With r2SCAN, we obtain for Mg2Pd5 [C2/m] a bulk modulus of 135 GPa.
Calculations on Sc3VO6 [Ia-3] with r2SCAN+U+rVV10 yield a volume of 11.4 Å³/atom.
Calculations on the (10-17) surface plane of dolomite-type MgSn(BO3)2 with r2SCAN yield a surface energy of 1.14 J/m2.
Calculations on ZnMnCr4S8 [F-43m] with r2SCAN yield a magnetic moment of 0.50 μB/atom.